compound & symmetry & measured & theory & result \\
\hline
C8La & P6/mmm & - & vdW-DF3-opt2 & mean atomic volume 11.3 A^3/atom \\
ErPtBi & F-43m & - & PBEsol & mean atomic volume 24.6 A^3/atom \\
C2N2Nb3Ti & P4/mmm & - & PBEsol & formation energy from the elements -1.04 eV per atom \\
ordered Ba0.25Sr0.75S & Cmmm & - & CAM-B3LYP & mean atomic volume 29.3 A^3/atom \\
Hf3Te2Se & R32 & - & LDA & mean atomic volume 21.0 A^3/atom \\
P4ScY4Zr3 & C2/m & - & PBEsol & bulk modulus B 104 GPa \\
NNi3 & P-6m2 & NNi3 (P6322): density 7.916 g/cm³ (X-ray density) & PBEsol & calculated density 8.397 g/cm³; average distance from each atom to its closest neighbor 2.069 angstrom; unit-cell parameter a 2.601 angstrom; unit-cell edge length c 6.416 angstrom; average distance from the Ni site to the atoms in its nearest-neighbour shell 2.343 angstrom \\
RbSi2N2I3 & Pmmn & - & HSE06 & calculated band-gap energy 0.00 eV \\